Crystal & Case & Theory & Remark & Number of s electrons gained within the atom's sphere on introducing the defect \\
\hline
InGaZnO$_{4}$ (amorphous, quench rate = 270 K/ps) & In atom (with a share of the trapped electrons; neighbours O at 2.11, 2.15, 2.17 and 2.18 Å; nearest metal Ga at 3.03 Å; 1.98 Å from the defect) at an O vacancy (charge 0; the missing O was bonded to 2 In and 1 Ga; nearest metals Ga at 1.7 Å, In at 2.0 Å, In at 2.5 Å, Zn at 2.9 Å and In at 3.0 Å) & DFT (r2SCAN) & a learned potential made the glass & 0.07 \\